First-principles data

Within r²SCAN+U+rVV10, WBr2Cl2 (C2/m, #12) is found to have a nearest-neighbour W–Cl distance of 2.32 Å and a nearest-neighbour W–Br distance of 2.58 Å. Within r²SCAN+rVV10, C3H5N3O4S (P-1, #2) is found to have a mean atoms-in-molecules (AIM) basin volume for C of 6.7 Å³, a mean atoms-in-molecules (AIM) basin volume for H of 4.2 Å³, a mean atoms-in-molecules (AIM) basin volume for O of 16.4 Å³, a mean atoms-in-molecules (AIM) basin volume for N of 14.4 Å³ and a mean atoms-in-molecules (AIM) basin volume for S of 5.7 Å³. FeTi3V2(PO4)6 (R3) was studied in r²SCAN+U, where its ΔE_f equals -2.66 eV atom⁻¹. Within r²SCAN+U, Mo2YF11 (Ibam, #72) is found to have a nearest-neighbour Mo–F distance of 1.99 Å and a nearest-neighbour Y–F distance of 2.26 Å. Within DFT (r2SCAN), CoMgSi3 (Cmmm, #65) is found to have a calculated band gap E_g of 0.00 eV. Al5CuRh4 (P4/mmm, #123) was studied in DFT (r2SCAN), where its ⟨q_Bader⟩(Rh) equals -2.16 e, its ⟨q_Bader⟩(Cu) equals -1.33 e and its ⟨q_Bader⟩(Al) equals 1.99 e. Within hybrid DFT (HSE06), KYCoBr6 (C2) is found to have a largest unsigned sphere-projected magnetic moment among cobalt sites of 2.70 μ_B. Within DFT (r2SCAN), CrN (I41md, #109) is found to have a magnetic moment per atom of 0.00 Bohr magnetons per atom.